Calculated properties

1. Al1 Mn1 Rh1 (space group P4/mmm): DFT-r2SCAN net magnetic moment μ 0.00 μB per atom
2. Cr1 Mo1 Pt1 Rh5 (space group Amm2): DFT-r2SCAN formation energy ΔEcp relative to the most competing phases 50 meV atom⁻¹, density of states at the Fermi level 1.04 per eV per atom
3. Mg1 Mo1 N6 W2 (space group Cmcm): DFT-r2SCAN atomic volume 11.8 Å^3/atom
4. Nb1 Pt3 Si1 (space group I4/mmm): DFT-r2SCAN ΔEf -0.76 eV atom⁻¹